Computed values

| Crystal | Symmetry | Method | Remark | Formation energy from the elements [eV atom⁻¹] |
|---|---|---|---|---|
| MnMoAl | P4/nmm | MACE-MPA-0 (machine-learned potential) | - | -0.16 |
| Fe2PdAl3 | P-3m1 | MACE-MPA-0 (machine-learned potential) | - | -0.48 |
| MoNi | Pmma | DFT-HSE06 | doubtful: it includes the strain energy of another functional's geometry | 0.13 |
| LiK₂BiI₆ | R3 | PBEsol+D3(BJ) | - | -1.36 |
| Ta₄V₂C₃ | P3m1 | DFT-r2SCAN | - | -0.64 |
| Ti3Ag | Pm-3n | PET-MAD-S 1.6 (machine-learned potential) | - | 0.03 |
| CaAgSeCl | R3̄m | DFT (LDA) | - | -1.50 |
| hexagonal Pd₂Ge | - | DFT (LDA) | - | -0.58 |